{"formula": "AgInSeSO8", "sg": "Cm", "xc": "PBEsol+D3", "me* [m₀]": 0.45}
{"formula": "AlSiO3", "sg": "P-31m", "xc": "vdW-DF2", "me* [m₀]": 1.13}
{"formula": "Pb2GeBr6", "sg": "P-31m", "xc": "rVV10", "me* [m₀]": 0.36}
{"formula": "CsZnBr3", "sg": "C2/m", "xc": "r2SCAN", "me* [m₀]": 0.38}